Simulation summary

Formula; Symmetry; Case; Method; Remark; Result
Mg2AgGaTe4; I-42m; Sn substitutional on Ga, site fraction 1/4; PBEsol+D3(BJ); -; "computed widest gap near the Fermi level 0.623 eV; computed gap between filled and empty levels 0.000 eV"
Y5Ge3; Fmmm; neutral H interstitial, 32-atom cell, Y-rich; r2SCAN+SOC; doubtful: it includes the strain energy of another functional's geometry; defect formation energy -1.19 eV
(110) SrSc4Zn5 surface; P4/mmm; 9.6 Å thick film; r²SCAN; -; density of states within about 0.2 eV of the Fermi level 0.932 states/eV per atom
VIr2Zn; P4/mmm; Ga substituting for Zn, 1 in 8; rev-vdW-DF2; -; density of states within about 0.4 eV of the Fermi level 0.724 states/eV per atom